Calculated properties

fluorite-type AuAl2, Nb-for-Al substitution (Nb_{Al}), sublattice concentration 1/16 by GGA-PBEsol => DOS within ~0.4 eV of EF 0.310 states/eV per atom
RuS [P4/nmm] by PBEsol+DMFT => largest long-lived d-shell local moment in the paramagnetic state 0.024 μ_B, largest instantaneous d-shell magnetic moment 1.535 μ_B, quasiparticle mass renormalization 1.133
LiCu2AgZrSe4 [P-42m] by r²SCAN (remark: doubtful: the cell and its end members may not have kept one structure) => mixing energy relative to LiAg3ZrSe4 and LiCu3ZrSe4 in the P-43m structure -13.03 meV/atom
layered LiRhO2 (11-20), 9.1-Å-thick slab by HSE => EA 3.87 eV
Ag6NiRh2Au3 [Cmmm] by LDA => DOS within ~0.4 eV of EF 0.918 states/eV per atom, spin polarization around the Fermi energy -21.83 %, maximum site-projected spin moment 0.467 μ_B
Sr2Au3Ga4Bi [P-4m2], neutral Ga vacancy (V_{Ga}) (site 2 of 3), 30 atoms per supercell, pure elements as reference by GGA-PBEsol (remark: doubtful: it relaxed to a cell whose proportions differ from the given one's by over 8%) => energy of formation 1.41 eV
Ga2SiSe (110) [I-42d], 8.0-Å-thick slab by LDA (remark: doubtful: it includes the strain energy of another functional's geometry) => E_surf 0.78 J/m²
In6NPAs4 [C2], neutral P on the As site (P_{As}) (site 2 of 4), 36-atom simulation cell by HSE => calculated gap between the highest occupied and lowest unoccupied levels 0.146 eV